DFT results

[HSE06 with spin–orbit coupling] FeTa2S6 (space group Cm): electrical conductivity per relaxation time σ/τ of the undoped material at 900 K = 0.00024 ×10¹⁸ per Ω m s